Computed values

[r2SCAN+rVV10] KFr2At3 (P-3m1, no. 164): in-plane (ab) hole effective mass = 3.3 m_e, effective hole mass along the crystallographic c axis = 3.4 m_e
[r2SCAN meta-GGA] MgHf2P3 (P-3m1): formation energy = -1.19 eV/atom
[r2SCAN meta-GGA] PtMn4Nb (F-43m, no. 216): magnitude of the spin contribution to the manganese magnetic moment in the presence of SOC = 2.92 μB, magnitude of the spin contribution to the platinum magnetic moment in the presence of SOC = 0.16 μB
[r2SCAN meta-GGA] TiZrCN (R3m, no. 160): CIELAB lightness = 56, a* value = 1, b* = -12, chroma (C*ab) = 12